DFT results

Calculations on ZnGeCS (#156) with GGA-PBEsol (remark: doubtful) yield a mean high-frequency relative permittivity of 8.369 and an orientationally averaged refractive index in the long-wavelength limit of 2.893.
Calculations on a neutral Se-on-Tl antisite defect in TlCuSe (#129) (supercell size: 24 atoms, reference: pure elements) with r²SCAN+rVV10 yield a formation enthalpy of 0.54 eV.
Calculations on RuFeIr3 (#12) with PET-OMat-S (machine-learned potential) yield a wavenumber of the lowest-lying optical phonon at the Brillouin zone centre (negative if imaginary) of 72.98 cm^-1.
Calculations on Sn substituting for Ir in CuIrS2 (P21/m) (1 in 8) with HSE yield a theoretical largest eigenvalue gap in the neighborhood of the Fermi level of 1.494 eV and a theoretical electronic gap between occupied and empty levels of 0.000 eV.
With MACE-MPA-0 (machine-learned potential), we obtain for the (110) surface plane of L21 VNi2Al (4.1 Å thick film) a surface energy γ of 1.75 J/m^2.
With GGA-PBEsol, we obtain for the (001) surface plane of Ag2Al (#129) (12.0 Å thick film) a workfunction of 4.58 eV.
With PET-MAD-S 1.6 (machine-learned potential), we obtain for SrCaCu2P2 (#164) a bulk elastic modulus of 70 GPa.
With SCAN+rVV10, we obtain for Mg2LaPt2 (#69) a density of electronic states g(E) within roughly 0.4 eV on either side of the Fermi level of 0.459 states/eV per atom.
With r²SCAN, we obtain for SrLaPt2P2 (#194) a density of electronic states g(E) within roughly 0.4 eV on either side of the Fermi level of 0.307 states/eV per atom.
Calculations on the (100) surface of HfTi2O (Cmmm) (9.2 Å film) with HSEsol+SOC yield a density of electronic states g(E) within roughly 0.2 eV on either side of the Fermi level of 0.395 states/eV per atom.
With r²SCAN, we obtain for BaAgF5 (#2) an a-axis length of 4.355 Å, a lattice parameter b of 6.838 Å and a cell parameter along the c axis of 7.682 Å.
With HSE, we obtain for a neutral F vacancy in Rb2VMnF6 (Fm-3m) (30-atom cell) a theoretical largest eigenvalue gap in the neighborhood of the Fermi level of 1.900 eV, a theoretical electronic gap between occupied and empty levels of 1.900 eV, a total spin moment per cell of 5 μB and a maximum local spin moment of 4.639 μB.
Calculations on the (110) surface of Mg3Zn2Sn (P4/mmm) (7.0 Å film) with DFT-LDA yield a workfunction of 4.16 eV.
Calculations on the (11-20) surface plane of delafossite ScCuO2 (#166) (9.6 Å thick film) with r²SCAN yield an electron affinity (EA) of 1.69 eV.
With HSE, we obtain for a neutral Mo-on-Cu antisite (next to 4 Cu, 4 Mo and 4 Pt) in Mo3Pt2Cu3 (P-4m2) (32-atom cell) a density of electronic states g(E) within roughly 0.4 eV on either side of the Fermi level of 0.414 states/eV per atom.
With HSE, we obtain for the (010) surface plane of α-PbO2 (14.8 Å thick film) a theoretical bandgap of 1.04 eV. In experiments on bulk PbO2 (β, P42/mnm), the optical gap is 1.7 eV.
With r²SCAN, we obtain for the (10-10) surface plane of Mg6In2Ga (#189) (20.8 Å thick film) (remark: doubtful: the k-mesh, or the interpolation on it, may be too coarse) a density of electronic states g(E) within roughly 0.2 eV on either side of the Fermi level of 0.291 states/eV per atom.
Calculations on a Zn dopant on a Ga site (site 4 of 5) in InGa5As3Sb3 (#1) (substitution level 1/20) with r²SCAN yield an a-axis length of 4.209 Å, a lattice parameter b of 7.335 Å, a cell parameter along the c axis of 11.13 Å, a mean distance between the dopant and its 4 nearest neighbours of 2.568 Å and a relative variation of the volume per atom of -0.255 %.
Calculations on LiNbO2 (P63/mmc) with RS-DDH yield a theoretical largest eigenvalue gap in the neighborhood of the Fermi level of 2.406 eV and a theoretical electronic gap between occupied and empty levels of 2.373 eV.
Calculations on a sheet of Pb5S2I6 (C2/m) (1 layer) with vdW-DF-cx yield an electron effective mass m* of 0.40 m₀.
Calculations on La9Ga4 (#87) with GGA-PBEsol yield a density of electronic states g(E) within roughly 0.4 eV on either side of the Fermi level of 1.082 states/eV per atom.
With HSE, we obtain for MgLaSn (P4/nmm) a theoretical bandgap of 0.00 eV.
With r²SCAN, we obtain for a neutral Pt-on-Hf antisite in Mg2HfPt3 (P-3m1) (36-atom cell) a mean radial shift ⟨Δr⟩ of the defect's first neighbours (negative if inward) of 0.053 Å and a largest displacement of a host atom of 0.300 Å.
Calculations on a neutral La-on-Ga antisite defect (12-fold site) in Mg2La3Ga9 (#12) (supercell size: 28 atoms, reference: pure elements) with HSE (remark: doubtful: it includes the strain energy of another functional's geometry) yield a formation enthalpy of 1.27 eV.
Calculations on CoAg3Zn4 (#123) with HSE yield a theoretical bandgap of 0.00 eV.
With HISS, we obtain for the (001) surface plane of RuIr (#51) (18.8 Å thick film) a workfunction of 5.33 eV.
With DFT-LDA, we obtain for Sc2AuAg3 (P4mm) a density of electronic states g(E) within roughly 0.4 eV on either side of the Fermi level of 0.415 states/eV per atom.
Calculations on a neutral vacancy on the Ti sublattice (site 1 of 3) in Ti5Pt5Ge2Si3 (#44) (supercell size: 30 atoms, reference: pure elements) with GGA-PBEsol yield a formation enthalpy of 4.52 eV.
With r²SCAN, we obtain for the (101) surface plane of Zr3RuFe2 (#123) (9.0 Å thick film) a magnetic moment per atom of 0.37 μ_B/atom.
With SevenNet-l3i5 (machine-learned potential), we obtain for a neutral In-on-Te antisite defect in In2Te (#164) (54-atom cell, In-rich growth conditions) (remark: doubtful: it relaxed to a cell whose proportions differ from the given one's by over 8%) a formation enthalpy of 0.50 eV.
With r²SCAN, we obtain for the (0001) surface plane of IrAl3 (#194) (7.7 Å thick film) a surface energy γ of 1.54 J/m^2.
With r²SCAN+SOC, we obtain for the (110) surface of TaPd (P4/mmm) (7.9 Å film) a workfunction of 4.35 eV.